Computed values

Tl2InGaSe4 (space group I-42m), +1.5% [001] uniaxial strain; GGA-PBE; ⟨ε_⊥⟩: -0.342 %
ordered Mg0.25Zn0.75O (space group R3m), +3% [1-100] uniaxial strain; GGA-PBEsol; ⟨ε_⊥⟩: -1.081 %
Sn4S4Se3Te (space group P3m1), -1% [11-20] uniaxial strain; PBE+D3(BJ); ⟨ε_⊥⟩: 0.306 %
4H-SiC, +1.6% [1-100] uniaxial strain; GGA-PBEsol; ⟨ε_⊥⟩: -0.233 %
AgCuAl (space group P3m1), -2.4% [0001] uniaxial strain; GGA-PBEsol; ⟨ε_⊥⟩: 0.786 %
Zr2NbN3 (space group I4/mmm), +1.5% [001] uniaxial strain; GGA-PBE; ⟨ε_⊥⟩: -0.231 %
PtNi2Cu4 (space group R3m), +1% uniaxial strain along [0001]; GGA-PBE; ⟨ε_⊥⟩: -0.228 %
MnFe3Ni4 (space group I4/mmm), +0.5% [001] uniaxial strain; GGA-PBE; ⟨ε_⊥⟩: -0.275 %
AuPbO2 (space group P63/mmc), -0.8% uniaxial strain along [0001]; GGA-PBE; ⟨ε_⊥⟩: 0.433 %
SnSi6C7 (space group R3m), -1.2% [0001] uniaxial strain; GGA-PBEsol; ⟨ε_⊥⟩: 0.142 %
CoNiSi4 (space group R-3m), -0.75% [0001] uniaxial strain; GGA-PBEsol; ⟨ε_⊥⟩: 0.182 %
ordered W0.5Mo0.5Al5 (space group P312), +0.5% [1-100] uniaxial strain; GGA-PBE; ⟨ε_⊥⟩: -0.101 %
SnSi4C5 (space group P3m1), -3% uniaxial strain along [1-100]; GGA-PBE; ⟨ε_⊥⟩: 0.510 %
TaSi2C3 (space group P3m1), +3% uniaxial strain along [0001]; GGA-PBEsol; ⟨ε_⊥⟩: -0.502 %
Ba2ZrTiO6 (space group P4/mmm), +1% [001] uniaxial strain; r²SCAN; ⟨ε_⊥⟩: -0.228 %
tetragonal CrB, -1.5% [100] uniaxial strain; GGA-PBEsol (remark: doubtful); ⟨ε_⊥⟩: 0.362 %